DFT results

optB88-vdW//rev-vdW-DF2 gives the reaction Rh(cyclo[CCH2CH2CHCHCH2CH2CH])(EtCp)* → Rh(EtCp)* + cyclo[CCH2CH2CHCHCH2CH2CH]* on Rh(100) (remark: the same calculation in rev-vdW-DF2 missed its lab check; an adsorbate's ring lies on the surface, and has nearly left its metal; a much lower path may exist; DFT didn't follow the whole path; the saddle is mainly another motion than the bond's breaking) a transition-state energy relative to the adsorbed reactant of 1.75 eV.